Computed values

At the r²SCAN+rVV10, averaged at 300 K level, tetragonal NaMgBi (P4/nmm, tetragonal) shows a mean hole effective mass mh* of 0.37 m₀. According to strained cells' levels (r²SCAN, without spin-orbit coupling), γ-P3N5 (Imm2) has a hole deformation potential Ξh of 3.1 eV. At the HSE level, Sr2MgAs2 (Cmc21) shows a calculated direct band gap of 1.88 eV. At the r²SCAN+rVV10 level, KB2F7 (Cm) shows a D_calc of 2.33 g/cm³ and an E_coh per atom of 5.12 eV/atom.